The recoil ejection of SiHCl2 from the surface of Si(110) with an on-top H monolayer (one per top Si) plus an additional 1.6 HCl per nm² (single trajectory, recoil energy 4.212 eV, whole SiHCl₂ group kicked along the outward surface normal, 1 Si–Si bond to the surface, group's Si atom 1.09 Å below the topmost atom, 1.25 nm² cell, 0 K) was studied in r2SCAN molecular dynamics, where its rise of the SiHCl2 (at 18.39 fs) equals 0.510 Å, its rise of the SiHCl2 (at 40.39 fs) equals 1.05 Å, its rise of the SiHCl2 (at 64.59 fs) equals 1.53 Å, its rise of the SiHCl2 (at 97.59 fs) equals 2.01 Å and its rise of the SiHCl2 (at 156.99 fs) equals 2.50 Å.